{"compound": "TaTi2", "space_group": "P63/mmc", "method": "MACE-MPA-0 (machine-learned potential)", "remark": "doubtful: it relaxed to a cell whose proportions differ from the given one's by over 8%; without LO-TO splitting", "highest zone-center phonon frequency [cm-1]": 247}